GGA-PBEsol gives InGa2AlSb4 (R3m) (-1.5% biaxial strain in the (0001) plane) a total energy per atom referenced to zero strain of 4.770 meV/atom and a mean biaxial stress (tension positive) of -1.673 GPa.
PET-OMAD-S (machine-learned potential) predicts that Mo1 W1 (Cmmm) (under biaxial strain of +1.5% in the (010) plane, other dimensions fixed) has a total energy per atom referenced to zero strain of 13.20 meV/atom and a mean biaxial stress (tension positive) of 8.737 GPa.